{"compound": "BaCl2·2H2O", "space_group": "P21/c", "method": "r2SCAN", "elastic stiffness C46 [GPa]": 0.2}
{"compound": "Br2 Ga1", "space_group": "Pnna", "method": "r2SCAN+rVV10 shifted to the HSE06 gap", "optical absorption edge at 1 μm⁻¹ (direct transitions only) [eV]": 4.12, "calculated absorption edge offset above Eg [eV]": 0.41, "optical absorption edge at 10 μm⁻¹ (direct transitions only) [eV]": 4.33, "α at 589 nm (direct transitions only) [per μm]": 0.00, "ideal solar cell efficiency for a 0.5 μm thick absorber with direct absorption only [%]": 0.1}
{"compound": "Ca3PdGe3", "space_group": "Cmcm", "method": "r2SCAN", "reflectivity at 450 nm [%]": 46, "reflectivity at 550 nm [%]": 49, "reflectivity at 633 nm [%]": 49, "reflectivity at 650 nm [%]": 50}
{"compound": "Mo2 O13 P3", "space_group": "C2/c", "method": "r2SCAN+U", "effective density of states at the valence band edge at 300 K [cm^-3]": 1.9e+20, "energy offset ΔE to the next same-spin valence band [eV]": 0.10, "splitting between the highest spin-up and highest spin-down valence states [eV]": 1.50}